r²SCAN+SOC gives Zn substituting for Ga (site 2 of 2) in InGaAl2Sb4 [Amm2] (1 in 4) (remark: doubtful: it includes the strain energy of another functional's geometry) a substitutional energy of 0.4 eV. r²SCAN+D3(BJ) gives the As_{Se} defect (site 3 of 3) in hexagonal ordered TaSe1.5Te0.5 [P-6m2] (1 in every 18 substituted) a substitutional energy of 1.7 eV. GGA-PBEsol predicts that orthorhombic As1 Nb1 P2 Ta2 [Amm2] has an atomic volume of 16 A^3/atom. HSE06 hybrid DFT predicts that the (001) surface of Y3Te2S2 [C2/m] (14.4 Å film) (remark: doubtful: it includes the strain energy of another functional's geometry) has a surface formation energy of 0.3 J/m^2.